cubic diamond (carbon), Vac(C)-Mg(C) pair, charge -1, spin 3/2, about C2h symmetry, nucleus: C with 4 C at 1.53 to 1.55 Å, 2.41 Å from the atom with the most spin, mean of 4 alike, the higher in isotropic coupling's size of 2 such | r²SCAN on HSE06 geometries (remark: the ground state is unsure; in a test radical the isotropic part was over 25% off the all-electron value) | ¹³C isotropic hyperfine parameter a_iso 7.77 MHz | b(¹³C) (where A∥ = a + 2b) 1.25 MHz
4H-silicon carbide, N(C)-Mg(Si) pair, 4H polytype, charge +1, spin 1, on the hexagonal site of C and the quasi-cubic site of Si, about Cs symmetry, nucleus: C with 4 Si at 1.88 to 1.90 Å, 2.9 Å from the atom with the most spin, mean of 2 alike | r²SCAN on HSE06 geometries (remark: in a test radical the isotropic part was over 25% off the all-electron value) | ¹³C isotropic hyperfine parameter a_iso 6.58 MHz | b(¹³C) (where A∥ = a + 2b) 3.21 MHz
Si2N2O [Cmc21], C on N's site next to P on Si's site, charge +1, spin 1/2, about C1 symmetry, nucleus: C with 1 P at 1.73 Å and 2 Si at 1.83 to 1.84 Å, part of the defect and with the most spin | PBEsol on HSE06 geometries | ¹³C isotropic hyperfine parameter a_iso 50.1 MHz | b(¹³C) (where A∥ = a + 2b) 60.7 MHz | spin density integrated over the atom's Voronoi cell 0.698 electrons
monoclinic ZrO2 [P21/c], C on O's site next to Sc on Zr's site, charge +1, spin 1, on the O site with 3 Zr at a mean 2.09 Å, about C1 symmetry, nucleus: C with 1 O at 1.31 Å, 1 Sc at 2.37 Å and 3 Zr at 2.37 to 2.83 Å, part of the defect and with the most spin | DD-PBE0 on HSE06 geometries | ¹³C isotropic hyperfine parameter a_iso 52.4 MHz | b(¹³C) (where A∥ = a + 2b) -30.3 MHz | spin density integrated over the atom's Voronoi cell 1.182 electrons
aluminum nitride (AlN), Zr(Al)-C(N) pair, charge -1, spin 1/2, about Cs symmetry, nucleus: C with 3 Al at 1.89 to 1.91 Å and 1 Zr at 2.14 Å, part of the defect, 2.14 Å from the atom with the most spin | r²SCAN on HSE06 geometries (remark: rough, as it's sensitive to the k-mesh; in a test radical the isotropic part was over 25% off the all-electron value) | ¹³C isotropic hyperfine parameter a_iso -3.56 MHz | b(¹³C) (where A∥ = a + 2b) 1.62 MHz
α-alumina, La(Al)-C(Al) pair, charge +2, spin 1/2, about C1 symmetry, nucleus: C with 3 O at 1.28 to 1.30 Å, part of the defect, 2.64 Å from the atom with the most spin | PBEsol on HSE06 geometries | ¹³C isotropic hyperfine parameter a_iso 0.03 MHz | b(¹³C) (where A∥ = a + 2b) 0.54 MHz | spin density integrated over the atom's Voronoi cell -0.001 electrons
h-boron nitride, C(B)-Be(B) pair, at the measured lattice, charge -1, spin 1/2, about Cs symmetry, nucleus: C with 3 N at 1.36 to 1.42 Å, part of the defect and with the most spin | hybrid DFT (HSE06) | ¹³C isotropic hyperfine parameter a_iso 75.1 MHz | b(¹³C) (where A∥ = a + 2b) 63.1 MHz | spin density integrated over the atom's Voronoi cell 0.506 electrons | spin-up minus spin-down s occupation in the atom's PAW sphere 0.022 electrons | p-orbital spin population in the atom's PAW sphere 0.325 electrons
monoclinic HfO2 [P21/c], C on O's site next to La on Hf's site, charge +2, spin 1/2, on the O site with 3 Hf at a mean 2.08 Å, about C1 symmetry, nucleus: C with 2 O at 1.40 to 1.42 Å and 2 Hf at 2.37 to 2.47 Å, part of the defect and with the most spin | PBEsol on HSE06 geometries | ¹³C isotropic hyperfine parameter a_iso 67.3 MHz | b(¹³C) (where A∥ = a + 2b) 58.7 MHz | spin density integrated over the atom's Voronoi cell 0.552 electrons